Zr2Pd2CuAgIn2 (space group P-4m2) by r²SCAN => plasma frequency along the a axis 3.7 eV, ħω_p,c 3.5 eV
hexagonal perovskite Ba₃MgSb₂O₉, positive charge carriers (holes) by r²SCAN + spin-orbit coupling => Seebeck coefficient (1e+18 cm⁻³ doping, 900 K) 825 uV/K, Seebeck coefficient (1e+19 cm⁻³ doping, 900 K) 627 uV/K, Seebeck coefficient (1e+20 cm⁻³ doping, 900 K) 430 uV/K, Seebeck coefficient (1e+21 cm⁻³ doping, 900 K) 240 uV/K
TeSe₂ (space group P2₁, No. 4) by r²SCAN+rVV10 and r²SCAN => maximum thickness-shear electromechanical coupling coefficient k² 30.2 %, thin-film piezo coefficient e31f (max.) 1.04 C m⁻², energy harvesting figure of merit in the optimum orientation 5.4 GPa
ammonium beryllium borate fluoride (space group R3, No. 146), positive charge carriers (holes) by HSE06 + spin-orbit coupling => peak τ-scaled power factor σS²/τ at 300 K 15 ×10¹⁰ W/(m K² s), peak τ-scaled power factor σS²/τ at 600 K 23 ×10¹⁰ W/(m K² s), peak τ-scaled power factor σS²/τ at 900 K 25 ×10¹⁰ W/(m K² s)
CsVO(PO₄) (space group P2₁2₁2₁, No. 19) by r²SCAN+U and HSE06 => maximum thickness-shear electromechanical coupling coefficient k² 0.6 %, thin-film piezo coefficient e31f (max.) 0.08 C m⁻², energy harvesting figure of merit in the optimum orientation 0.13 GPa
ScSnF₅ (space group C2/c, No. 15) by r²SCAN (remark: has imaginary modes; without LO-TO splitting) => highest Γ-point phonon frequency 569 cm^-1
Mg(ClO₃)₂·2H₂O (space group P2₁/c, No. 14), conduction-band electrons by HSE06 + spin-orbit coupling => Seebeck coefficient (1e+18 cm⁻³ doping, 900 K) -816 uV/K, Seebeck coefficient (1e+19 cm⁻³ doping, 900 K) -618 uV/K, Seebeck coefficient (1e+20 cm⁻³ doping, 900 K) -420 uV/K, Seebeck coefficient (1e+21 cm⁻³ doping, 900 K) -228 uV/K
Cu₂Sc₂Ge₄O₁₃ (space group P2₁/m, No. 11), temp. 600 K by r²SCAN => frequency at 50% cumulative lattice thermal conductivity 50 cm^-1, frequency at 90% cumulative lattice thermal conductivity 249 cm^-1